Calculated properties

Task: estimate the Tersoff (force field) result for orthorhombic ordered Si0.5Ge0.5 (Pmna, orthorhombic).
Answer: compression modulus 86 GPa

Task: estimate the r²SCAN result for Bi2Fe2Ni2O9 (P21/c).
Answer: magnetic moment 0.00 μB/atom

Task: estimate the GGA-PBE result for tetragonal Al1 In2 P3 (I-4m2, tetragonal) (cell parameters taken from In2AlAs3).
Answer: elastic stiffness c13 21.14 GPa, elastic stiffness c33 68.43 GPa and elastic stiffness c44 39.32 GPa

Task: estimate the GGA-PBE result for trigonal Al1 As1 Ga3 Sb3 (P3m1, trigonal) (ε_biax = -1% in the (10-10) plane).
Answer: length of lattice vector c 14.06 Å, ρ 4.993 g/cm3, mean nearest-neighbour distance 2.601 Å, distance from antimony to the closest atom in its first coordination shell 2.648 Å, longest center-to-vertex distance in the Sb coordination polyhedron 2.685 Å and lattice strain perpendicular to the (10-10) planes 0.604 %

Task: estimate the DFT-LDA result for hexagonal nickel (P6_3/mmc, hexagonal).
Answer: wavenumber of the lowest-lying optical phonon at the Brillouin zone centre (negative if imaginary) 108.8 1/cm

Task: estimate the GGA-PBEsol result for hexagonal Hf1 Se2 Te2 W1 (P-6m2, hexagonal) (uniaxial [11-20] strain of +2%).
Answer: DOS near E_F (about ±0.2 eV) 0.322 states/eV per atom

Q: What does GGA-PBEsol give for tetragonal Ba1 O6 Pb1 Zr2 (I4mm, tetragonal) (ε_biax = -1.6% in the (001) plane)?
A: The average volume per atom is 14.3 Å^3/atom.

Q: What does r²SCAN give for rhombohedral Al2 Ga1 O6 Sc1 (R3, rhombohedral) (remark: doubtful)?
A: The hole conductivity effective mass (directional harmonic mean) is 1.163 m_0.